First-principles data

At the transition-state theory with Eckart tunneling on ωB97M-V//ωB97X-D3(BJ) level, the gas-phase silylation Pt(CH3)2(1,5-C8H12) + SiHCl3 → Pt(SiCl3)(CH3)(1,5-C8H12) + CH4 (cod: 1,5-cyclooctadiene) (remark: not checked against measurements) shows a log10 of the rate constant in cm³ molecule⁻¹ s⁻¹ (100 °C, high-pressure limit) of -24.3, a log10 of the rate constant in cm³ molecule⁻¹ s⁻¹ (200 °C, high-pressure limit) of -22.5, a log10 of the rate constant in cm³ molecule⁻¹ s⁻¹ (300 °C, high-pressure limit) of -21.4 and a log10 of the rate constant in cm³ molecule⁻¹ s⁻¹ (400 °C, high-pressure limit) of -20.6.
According to r2SCAN on HSE06 geometries, a nearest-neighbor Ba_Hf–F_i pair in monoclinic HfO2 (charge 0, spin 1/2, about C1 symmetry, nucleus: O with 3 Hf at 2.06 to 2.18 Å and 1 Ba at 2.52 Å, 4.79 Å from the atom with the most spin) (remark: a lower, rearranged state exists) has a quadrupole coupling eQVzz/h of ¹⁷O of 0.44 MHz and a net spin on the atom (in its Voronoi cell) of 0.022 electrons.
At the r2SCAN-D4/SMD//B3LYP-D4 level, In–As bond oxidation in In(OH)2(H2O)-AsH2 (InAs cluster model) by aqueous H2O2 (1 M etchant, 6 extra explicit solvent waters, competing path to the lowest found, oxidation in multiple steps) (remark: this method missed its lab check; the metal has fewer neighbors than in many solids, so may react far more easily than its film; the metal may hold too few waters; ωB97M-V's barriers on metals are below measured ones) shows a Gibbs energy barrier at 25 °C (largest rise from the reactants or any minimum reached first) of 73.8 kJ/mol.
According to rev-vdW-DF2, monolayer ZrS2 supported by a polar CuGaP2Se6 monolayer (√3×√3 overlayer rotated by 30° on a 1×1 polar layer strained to match it, the polar layer's out-of-plane polarization pointing into ZrS2, which sits on the side holding the Cu) (remark: not checked against measurements) has an electrostatic potential step (vacuum above minus below) of 0.105 V.
According to DFT (r2SCAN), Zr at the coincidence interface of Rh(111) with Ti-terminated TiN(111) (one solute atom per 1.00 nm², matched at 16:13 surface cells, rotated by 13.9°, TiN strained by -0.4% and -0.4%) (remark: this method missed its lab check; an idealized interface, with no sites tried inside the TiN; the conductor would break within itself first) has a Rice-Wang change in the work of separation per solute atom (negative if embrittling) (solute on the Rh fracture surface) of -0.35 eV and a change in the work of separation per area (solute on the Rh fracture surface) of -0.06 J/m².
At the hybrid DFT (HSE06) level, a nearest-neighbor Al_Zr–Al_Zr pair in baddeleyite (ZrO2) (charge -1, spin 1/2, about C1 symmetry, nucleus: Zr with 7 O at 2.09 to 2.25 Å, 4.0 Å from the atom with the most spin) (remark: this charge is never the stable one; the isotropic part is numerically unsure by about 3 MHz; the isotropic part lacks core polarization) shows an isotropic ⁹¹Zr hyperfine coupling a of -0.47 MHz.
According to ωB97M-V/SMD//B3LYP-D4, the intermediate in the aqueous oxidation of the Si-Si bond of SiF3-SiH3 (a cluster model of silicon) by H2O2 with HF (3 further explicit waters, etchant at 1 mol/L, its parts already together, multistep oxidation; at this point: adduct) has a Si-Si Wiberg bond order (bond to the leaving group) of 0.86, an intrinsic atomic orbital charge on the central Si of 1.65 e, an intrinsic atomic orbital charge on the leaving Si of 0.29 e and a Si-O Wiberg bond order (new bond) of 0.52.
At the r2SCAN-D4//ωB97X-D3(BJ) level, the gas-phase reaction Si(CH3)3(NHSi(CH3)3) + Si(NH2)(OSiH3)3 → Si(CH3)3(NH2) + Si(CH3)3(NHSi(OSiH3)3) (second reactant: a molecular model of an amino group on oxide; surface modeled: silicon oxynitride) (remark: not checked against measurements) shows a reaction enthalpy at 298 K of -6.2 kJ/mol.
According to DFT (r2SCAN), an O atom (bonded to 2 In, 1 Ga and 1 Zn; 3.22 Å from the defect) at interstitial H (charge -1; as H on metal; nearest metals Zn at 1.8 Å, In at 1.8 Å, In at 2.7 Å, Zn at 3.3 Å and Zn at 3.3 Å) in non-crystalline In–Ga–Zn oxide with [In]:[Ga]:[Zn] = 3:2:1 (remark: such values missed their lab check; a learned potential made the glass; usually not the lowest form at this charge; the sign means little, as η is near 1) has a quadrupole coupling C_Q of ¹⁷O of -2.25 MHz and a field-gradient asymmetry η of 0.94.
At the PBEsol ΔSCF on r2SCAN+rVV10 geometries level, an N atom (bonded to 2 C and Zr; one of 2 alike) of intact adsorbed Zr(NEtMe)4 on clean (100) surface of silicon with p(2×2) ordering of buckled dimers (at a coverage of 0.42/nm²) (remark: its lab check passed, but had no case like this; partly dissociated, with a bond stretched by over 18%) shows a core-level N 1s binding energy (from the vacuum level of the adsorbate-free surface, calibrated to one measured line) of 403.01 eV.
According to r2SCAN on HSE06 geometries, a nearest-neighbor Ca_Al–Hf_Al pair in α-Al2O3 (charge +2, spin 1, about C1 symmetry, nucleus: O with 3 Al at 1.87 to 1.94 Å, 1 O at 2.13 Å and 1 Ca at 2.14 Å, 5.83 Å from the atom with the most spin) has a quadrupole coupling eQVzz/h of ¹⁷O of -6.20 MHz and a net spin on the atom (in its Voronoi cell) of 0.414 electrons.
According to rev-vdW-DF2//r2SCAN+rVV10, the etch step (*C)CH3 + H(g) → *C• + CH4(g) (H• breaking the last C-C back bond; once the site has reacted with 2 H2) on diamond(100)-2×1 with two H per surface dimer, one on each atom (1.01 nm² slab cell) (remark: r2SCAN+rVV10 missed its lab check on barriers; semilocal DFT tends to lower or remove radicals' barriers) has an activation barrier (from the adsorbed state) of 0.37 eV, a transition-state energy (relative to the separated reactants) of 0.26 eV, a reverse barrier (from the adsorbed products) of 4.32 eV and an overall barrier (largest rise from any state to a later one, desorption included) of 0.37 eV.
At the LAK on r2SCAN geometries level, a Ga atom (bonded to 4 O at 1.82 to 1.89 Å) in amorphous Ga-Zn-O with Ga:Zn = 1:2 (pristine structure from quench run 6) (remark: such values missed their lab check; a learned potential made the glass) shows a quadrupole coupling C_Q of ⁷¹Ga of -11.1 MHz.
At the HSE06-D3(BJ) on r2SCAN+rVV10 geometries level, one HF molecule on free-standing monolayer h-BN with a triangular 16-atom hole (ten B and six N) whose 12 rim atoms are replaced by O (relaxed defect asymmetric between its two sides, one designated the upper) (remark: r2SCAN+rVV10 missed its lab check on the few such cases measured) shows an adsorption energy (in its physisorption well on the upper side, negative if bound) of -0.350 eV and an adsorption energy (in its physisorption well on the way out below, negative if bound) of -0.310 eV.
According to hybrid DFT (HSE06), S on O's site next to interstitial F in alpha-quartz SiO2 [P3221] (charge 0, spin 1/2, about C1 symmetry, nucleus: O with 2 Si at 1.61 to 1.62 Å, 2.89 Å from the atom with the most spin) has a principal ¹⁷O hyperfine value (smallest in size) of -4.28 MHz, a principal ¹⁷O hyperfine value (middle in size) of -4.31 MHz, a principal ¹⁷O hyperfine value (largest in size) of -20.5 MHz and a core-polarization part of the isotropic ¹⁷O hyperfine coupling of 4.13 MHz.
At the hybrid DFT (HSE06) level, a nearest-neighbor Mg_Zn–V_In pair in indium gallium zinc oxide (InGaZnO4) [P2/m] (ordered-cation cell, In site, coordination number 6 (O), d_avg = 2.19 Å, M = 2 μB (q = -1), M = 1 μB (q = -2)) (remark: the same atoms are lower as another defect; the carrier changes its orbital on the way; from an extrapolated curve; such barriers missed their lab check, and real ones can be far lower) shows a classical capture barrier from the configuration-coordinate curves (electron capture at charge -1) of 0.05 eV, a Marcus capture barrier (electron capture at charge -1) of 0.09 eV, a classical capture barrier from the configuration-coordinate curves (hole capture at charge -2) of 0.02 eV and a Marcus capture barrier (hole capture at charge -2) of 0.01 eV.